Calculated properties

[MACE-MPA-0 (machine-learned potential)] Ta3Au2 (I4/mmm), neutral Au vacancy, 25-atom cell, Ta-rich: defect formation enthalpy ΔH_f = 1.38 eV
[MACE-MPA-0 (machine-learned potential)] tetragonal Ge13C (I-4m2), neutral vacancy on the germanium sublattice (V_Ge) (site 5 of 7), 28-atom cell, C-rich: defect formation enthalpy ΔH_f = 1.92 eV
[HSE06 hybrid DFT] Sn2Ge6Se7Te (Pm), neutral Ge vacancy (site 3 of 6), 32-atom cell, from the pure elements (remark: doubtful: it includes the strain energy of another functional's geometry): defect formation enthalpy ΔH_f = 1.74 eV
[r2SCAN meta-GGA] trigonal Nb8CN3 (P-3m1), neutral vacancy on the carbon sublattice (V_C), 48-atom cell, from the pure elements: defect formation enthalpy ΔH_f = 3.13 eV
[r2SCAN meta-GGA] tetragonal InTi2ScC (P4/mmm), neutral carbon self-interstitial (C_i), 30-atom cell, from the pure elements: defect formation enthalpy ΔH_f = -0.61 eV
[PET-OMat-S (machine-learned potential)] tetragonal Al6CuTi (P4/mmm), neutral boron in an interstitial position (B_i), 32-atom cell, from the pure elements: defect formation enthalpy ΔH_f = 0.72 eV
[DFT (PBEsol)] tetragonal CoRu3Ca2Ge4 (P-4m2), neutral cobalt-on-ruthenium antisite defect (Co_Ru) (site 2 of 3), 30-atom cell, from the pure elements: defect formation enthalpy ΔH_f = -0.06 eV
[r2SCAN meta-GGA] trigonal Zn3MgS2Te2 (P3m1), neutral vacancy on the tellurium sublattice (V_Te) (site 2 of 4), 48-atom cell, from the pure elements: defect formation enthalpy ΔH_f = 2.65 eV
[DFT (PBEsol)] cubic AuMn3N (Pm-3m), neutral vacancy on the nitrogen sublattice (V_N), 35-atom cell, from the pure elements (remark: not the ground state): defect formation enthalpy ΔH_f = 2.75 eV
[PET-OMat-S (machine-learned potential)] cubic CuIrSc2 (Fm-3m), neutral vacancy on the copper sublattice (V_Cu), 32-atom cell, from the pure elements: defect formation enthalpy ΔH_f = 0.45 eV
[PET-OMat-S (machine-learned potential)] rhombohedral MoW4Ta3 (R3), neutral vacancy on the molybdenum sublattice (V_Mo), 32-atom cell, from the pure elements: defect formation enthalpy ΔH_f = 3.35 eV
[HSE06 hybrid DFT] Ba2PdAu6Si (R-3m), neutral Pd-on-Au antisite, 30-atom cell, from the pure elements (remark: doubtful: it includes the strain energy of another functional's geometry): defect formation enthalpy ΔH_f = -0.48 eV
[optB88-vdW] monoclinic Al3Ga3NAs5 (Pm), neutral aluminum-on-arsenic antisite defect (Al_As) (site 1 of 5), 24-atom cell, from the pure elements (remark: doubtful: it includes the strain energy of another functional's geometry): defect formation enthalpy ΔH_f = 2.94 eV
[PET-OMat-S (machine-learned potential)] tetragonal Al2Ga2Eu (I4/mmm), neutral gallium-on-aluminum antisite defect (Ga_Al), 25-atom cell, from the pure elements: defect formation enthalpy ΔH_f = 0.00 eV
[HSE06+D3(BJ)] trigonal Nb2ZrSnS8 (P3m1), neutral vacancy on the sulfur sublattice (V_S) (site 3 of 8), 48-atom cell, from the pure elements (remark: doubtful: it includes the strain energy of another functional's geometry): defect formation enthalpy ΔH_f = 4.34 eV
[r2SCAN meta-GGA] CaRuBi2O8 (P2/m), neutral Bi vacancy, 24-atom cell, from the pure elements: defect formation enthalpy ΔH_f = 5.86 eV